DFT results

r2SCAN+rVV10 predicts that orthorhombic Cd2SnS4 in No. 74 has an energy of formation of -0.65 eV/atom.
rev-vdW-DF2 predicts that orthorhombic Na2PtTe in No. 63 has a density of 6.43 g/cm³, an energy above competing phases of 130 meV/atom and a states at Fermi level of 0.13 per eV per atom.
r2SCAN+U+rVV10 gives K3CrF6 in Fm-3m (remark: the magnetic order is undecided) a largest atomic moment of 2.39 μB, a magnetisation of 0.21 T and a lead of parallel spins over the best other order of 0.0 meV per magnetic atom.
HSE06 predicts that rhombohedral Cs2PbSnI6 in No. 146 has an energy of formation of -1.06 eV/atom.